First-principles data

| Compound | Space group | Case | Method | Remark | Result |
|---|---|---|---|---|---|
| Mo(110) with no preadsorbed species | - | band of the Mo-N stretch of N bonded to two C and two Mo (mixed with the skeletal bend at N bonded to two C and two Mo; one mode per cell) at the reacting site after the step NMe2* → MeN=CH2* + H* (earlier: NMe2 is adsorbed alone), 1.1 nm² cell | PBEsol | such values missed their lab check in r2SCAN+rVV10; the product may have lower forms | harmonic frequency 432 cm⁻¹ |
| SiO2(101) (α-cristobalite, 4.9 single silanols/nm²) | - | band of the antisymmetric C-H stretch of CH3 bonded to Si (6 modes per cell) at the reacting site before the step O-SiMe3* + Si2Cl6 → O-Si(SiCl3)Cl2* + SiMe3Cl (earlier: SiMe3(NMe2) binds at O-H and loses NMe2 as HNMe2; SiCl3 = trichlorosilyl), 1.6 nm² cell | r2SCAN+rVV10 | such values missed their lab check in r2SCAN+rVV10 | intensity-weighted band centre (harmonic) 3094 cm⁻¹; anharmonic wavenumber estimated from a Morse potential 2968 cm⁻¹; harmonic wavenumber with deuterium substituted for hydrogen 2288 cm⁻¹ |
| zinc-blende GaP | F-43m | N on P's site next to a vacancy of P, charge -1, C1 symmetry, local vibrational mode: the 2nd highest of 3 | RPBE at r2SCAN's lattice | - | harmonic vibrational frequency (64-site supercell, single k-point) 482 cm⁻¹ |
| a-InGaZnO4 (6.9 OH/nm²) | - | band of the Si-N stretch of N bonded to two C and Si (mixed with the symmetric N-C stretch of CH3 bonded to N; one mode per cell) at the reacting site before the step O-H* + O-SiMe2(NMe2)* → (O)2SiMe2* + HNMe2 (earlier: SiMe2(NMe2)2 binds at O-H and loses NMe2 as HNMe2), 1.2 nm² cell | rev-vdW-DF2 | such values missed their lab check in r2SCAN+rVV10; one small patch, and a learned potential made the glass | harmonic frequency 587 cm⁻¹ |
| Ge(100)-(2×1) surface made up of H–Ge–Ge–OH dimers with all OH groups on one side of the row | - | gain peak (mostly the O-H stretch of weakly hydrogen-bonded OH bonded to Ge) in the infrared difference spectrum (after less before, reacting groups only, field normal to the surface, 20 cm-1 line width) of the step O-H* + HfCl4 → O-HfCl3* + HCl, 1.3 nm² cell | r2SCAN+rVV10 | the product may have lower forms | harmonic frequency 3702 cm⁻¹ |
| β-Si3N4(0001) with 6.0 NH2 and 6.0 NH per nm² | - | band of the antisymmetric N-H stretch of weakly hydrogen-bonded NH2 bonded to Si (7 modes per cell) at the reacting site before the step N-H* + HfI4 → N-HfI3* + HI, 1.5 nm² cell | PBEsol | such values missed their lab check in r2SCAN+rVV10 | intensity-weighted band centre (harmonic) 3509 cm⁻¹ |
| hexagonal La2O3 | P-3m1, No. 164 | La-site Si neighboring La-site Ge (Si_{La}–Ge_{La}), charge 0, C1 but nearly Cs symmetry, local vibrational mode: the 2nd highest of 4 found about its light atoms | RPBE at r2SCAN's lattice | its lab check passed, but had no case like this | harmonic vibrational frequency 818 cm⁻¹ |
| otherwise hydrogen-terminated Si(111) surface | - | band of the Si-Si stretch of SiH3 bonded to Si (mixed with the motion of the slab's own bonds; 2 modes per cell) at the reacting site after the step Si2H6(g) → SiH3* + SiH3* (at two neighbouring top atoms (bare Si and bare Si)), 1.2 nm² cell | r2SCAN+rVV10 | the product may have lower forms | intensity-weighted band centre (harmonic) 455 cm⁻¹; harmonic wavenumber with deuterium substituted for hydrogen 445 cm⁻¹ |
| zincblende GaAs | F-43m, No. 216 | Li interstitial defect neighboring Ga-site Mg (Li_{i}–Mg_{Ga}), charge 0, C2v symmetry, local vibrational mode: the highest of 6, shared by the defect's Mg and Li | PBEsol at r2SCAN's lattice | - | harmonic vibrational frequency (64-site supercell, single k-point) 386 cm⁻¹ |
| hexagonal GaN | - | Ga-site B neighboring N-site As (B_{Ga}–As_{N}), charge +2, C1 symmetry, local vibrational mode: the 5th highest of 8, mainly a stretch of As-B, in a phonon gap | r2SCAN | its lab check passed, but had no case like this | harmonic vibrational frequency 467 cm⁻¹; ω_harm (defect B: ¹¹B → ¹⁰B) 473 cm⁻¹; mode wavenumber in the harmonic approximation (one N 1.54 Å from the defect's B labelled as ¹⁵N rather than ¹⁴N) 461 cm⁻¹ |
| HfO2(001) (monoclinic, hydroxylated, 7.6 bridging OH/nm²) | - | band of the bend of OH bonded to two Hf and Mo (mixed with the bend of OH bonded to two Hf; the higher in wavenumber of 2 such; one mode per cell) at the reacting site after the step O-H* + MoO2Cl2 → O-MoO2Cl* + HCl, 1.1 nm² cell | PBEsol | such values missed their lab check in r2SCAN+rVV10; the product may have lower forms | harmonic frequency 768 cm⁻¹ |
| α-quartz GeO2 | - | Ge-site Y neighboring Ge-site Si (Y_{Ge}–Si_{Ge}), charge -1, C1 symmetry, local vibrational mode: the 6th highest of 7, in a phonon gap | r2SCAN | its lab check passed, but had no case like this; the structure may be metastable in r2SCAN | harmonic vibrational frequency 385 cm⁻¹; harmonic wavenumber for ²⁸Si → ³⁰Si isotopic substitution at the Si atom of the defect 382 cm⁻¹ |